First-principles data

According to the RPA on the bulk modulus (on r2SCAN's orbitals), LiIn3As2S2 (space group P-4m2) has a RPA bulk modulus of 47.8 GPa.